According to r2SCAN+rVV10, initially bare Ru(10-10), after adsorbing 17.4 Cl per nm² (0.92 nm² cell) (remark: a rebuilt layer, which a real surface needn't reach; from a provisional projection; its electronic state is in doubt; r2SCAN+rVV10's magnetism here may be an artefact) has a mean ICOHP of the intact back bonds to Ru before the modification (surface Ru bonded to 1 Cl of the added atoms) of -1.54 eV and a mean ICOHP of the intact back bonds to Ru after the modification (surface Ru bonded to 1 Cl of the added atoms) of -1.58 eV.